Formula; Case; Method; Remark; Result
α-aluminium oxide; Ta_Al center, charge 0, spin 1, about C3 symmetry, nucleus: Al with 6 O at 1.81 to 1.99 Å, 3.25 Å from the atom with the most spin, mean of 3 alike; HSE06; -; "quadrupole coupling eQVzz/h of ²⁷Al -3.58 MHz; field-gradient asymmetry η 0.86; net spin on the atom (in its Voronoi cell) 0.006 electrons; net s spin on the atom (in its PAW sphere) 0.002 electrons; net p spin on the atom (in its PAW sphere) 0.002 electrons; net d spin on the atom (in its PAW sphere) 0.002 electrons"
w-aluminium nitride; Ge_Al–Vac_Al, charge +1, spin 3/2, about Cs symmetry, nucleus: Al with 4 N at 1.87 to 1.89 Å, 1.88 Å from the atom with the most spin, mean of 2 alike; r²SCAN on HSE06 geometries; the sign means little, as η is near 1; quadrupole coupling eQVzz/h of ²⁷Al -2.76 MHz